Calculated properties

At the DFT (r2SCAN) level, a free-standing 2D crystal of TiSSe (uniaxial strain of +2.4% in the sheet plane, transverse to the shortest primitive vector, no Poisson relaxation) shows an E_strain of 4.280 meV/atom and a uniaxial stress (tension positive) of 1.765 N/m.
According to MACE-MPA-0 (machine-learned potential), ordered Ge₁.₅Si₁.₅N₄ in Pm, #6 (under biaxial strain of -2.4% in the (100) plane) has an E_strain of 16.51 meV/atom and an average in-plane normal stress (+ tensile, − compressive) of -9.812 GPa.
According to PET-OMAD-S (machine-learned potential), HfTa2Nb2C5 in Imm2 (+3% biaxial strain in the (001) plane) has an E_strain of 31.16 meV/atom and an average in-plane normal stress (+ tensile, − compressive) of 14.66 GPa.
According to SevenNet-0 (machine-learned potential), NbTaAlYO₈ in P2, #3 (+2% uniaxial strain parallel to [010]) has an E_strain of 1.790 meV/atom and a uniaxial normal stress (compression negative) of 2.402 GPa.
At the CHGNet 0.3.0 (machine-learned potential) level, ScGa₂InN₄ in P3m1, #156 (+1% uniaxial strain parallel to [0001]) shows an E_strain of 0.578 meV/atom and a uniaxial normal stress (compression negative) of 1.342 GPa.
At the SCAN level, β-Sn₃N₄ (under biaxial strain of -1% in the (0001) plane) shows an E_strain of 2.729 meV/atom and an average in-plane normal stress (+ tensile, − compressive) of -2.421 GPa.
At the rev-vdW-DF2 level, ordered SnS₀.₂₅Se₀.₇₅ in Pm, #6 (-1% uniaxial strain parallel to [001]) shows an E_strain of 0.467 meV/atom and a uniaxial normal stress (compression negative) of -0.542 GPa.
According to SevenNet-0 (machine-learned potential), CdTe (under biaxial strain of -2% in the (001) plane) has an E_strain of 2.804 meV/atom and an average in-plane normal stress (+ tensile, − compressive) of -0.617 GPa.